Calculated properties

clean (0001) facet of Ru, reaction RuO4 → RuO3* + O* at a full inhibitor layer of 2,2,6,6-tetramethyl-3,5-heptanedione (enol) (bound by Hthd → C11H19O2* + ½ H2; 1.9 per nm²), supercell area 1.57 nm², p_gas = 10 Pa | transition-state theory on r²SCAN+rVV10 (remark: not checked against measurements; from a constrained structure, not a true saddle; other bonds change too; the inhibitors move aside, over an unknown barrier; the top may be a constrained point on the way into the layer; with estimated vibrations) | log10 of the reverse rate constant in s⁻¹ at 250 °C -34.9
a-HfO2 (6.7 OH/nm²), reaction Hf(NMe2)4 → HfC8H24N4(H)* (in which the surface's O-H bond parts, with what it took from the surface in brackets; Hf(NMe2)4 = tetrakis(dimethylamido)hafnium) at a full inhibitor layer of aniline (bound by aniline + OH* → C6H6N* + H2O; 4.2 per nm²), supercell area 1.19 nm², p_gas = 10 Pa | transition-state theory on ωB97M-V//r²SCAN+rVV10 (remark: not checked against measurements; a product has no bond to the surface, and might desorb; one patch of a glass that a learned potential made; with estimated vibrations) | log10 of the reverse rate constant in s⁻¹ at 250 °C 5.5
bare TiN(100), reaction TiCl4 → TiCl3* + Cl* at a full inhibitor layer of butanethiol (bound by BuSH → C4H9S* + ½ H2; 5.6 per nm²), 1.78 nm² cell, gas at 10 Pa | transition-state theory on optB88-vdW//r²SCAN+rVV10 (remark: not checked against measurements; from a constrained structure, not a true saddle; other bonds change too; the inhibitors move aside, over an unknown barrier; the reference layer relaxed to a lower form; the top may be a constrained point on the way into the layer; with estimated vibrations) | log10 of the reverse rate constant in s⁻¹ at 250 °C 0.3
clean (110) facet of W, reaction MoOCl4 → MoOCl3* + Cl* at a full inhibitor layer of acetic acid (bound by AcOH → C2H3O2* + ½ H2; 7.4 per nm²), less one molecule per cell,, supercell area 1.48 nm², p_gas = 10 Pa | transition-state theory on optB88-vdW//r²SCAN+rVV10 (remark: not checked against measurements; a product has no bond to the surface, and might desorb; each molecule is taken to wait as the bound ion; the inhibitors move aside, over an unknown barrier; the top may be a constrained point on the way into the layer; with estimated vibrations) | log10 of the reverse rate constant in s⁻¹ at 400 °C 6.0
clean (110) facet of Mo, reaction MoCl5 → MoCl4* + Cl* at a full inhibitor layer of methanethiol (bound by MeSH → CH3S* + ½ H2; 7.8 per nm²), less one molecule per cell,, supercell area 1.54 nm², p_gas = 10 Pa | transition-state theory on rev-vdW-DF2//r²SCAN+rVV10 (remark: not checked against measurements; each molecule is taken to wait as the bound ion; from a constrained structure, not a true saddle; the inhibitors move aside, over an unknown barrier; with estimated vibrations) | log10 of the reverse rate constant in s⁻¹ at 400 °C 10.8
clean (111) facet of Cu, reaction MoO2Cl2 → MoO2Cl* + Cl* at a full inhibitor layer of acetylacetone (enol) (bound by Hacac → C5H7O2* + ½ H2; 2.7 per nm²), supercell area 1.48 nm², p_gas = 10 Pa | transition-state theory on r²SCAN+rVV10 (remark: not checked against measurements; from a constrained structure, not a true saddle; the inhibitors move aside, over an unknown barrier; the top may be a constrained point on the way into the layer; with estimated vibrations) | log10 of the reverse rate constant in s⁻¹ at 400 °C 1.5
amorphous Al2O3 with 7.2 × 10¹⁴ F atoms/cm², reaction F* + MoOCl4 → Cl* + MoOFCl3, supercell area 1.11 nm², p_gas = 10 Pa | transition-state theory on r²SCAN+rVV10 (remark: this method missed its lab check on sticking probabilities; a lower path may exist; one patch of a glass that a learned potential made; the slab has a lower form) | log10 of the reverse rate constant in s⁻¹ at 250 °C 11.2 | log10 of the reactive sticking coefficient at 250 °C -3.7
a-Si3N4 with an areal density of 4.3 per nm² for NH2 and 4.3 per nm² for NH, reaction N-H* + Ru(EtCp)2 → N-Ru(EtCp)* + EtCpH (Ru(EtCp)2 = bis(ethylcyclopentadienyl)ruthenium) at a full inhibitor layer of HCOOH (bound by HCOOH + NH2* → CHO2* + NH3; 4.3 per nm²), less one molecule per cell,, supercell area 1.16 nm², p_gas = 10 Pa | transition-state theory on HSE06-D3(BJ)//r²SCAN+rVV10 (remark: not checked against measurements; an unconfirmed saddle; its edge-sharing tetrahedra may be unusually reactive; one patch of a glass that a learned potential made; the slab has a lower form; with estimated vibrations) | log10 of the reverse rate constant in s⁻¹ at 250 °C 4.3 | log10 of the reactive sticking coefficient at 250 °C -24.2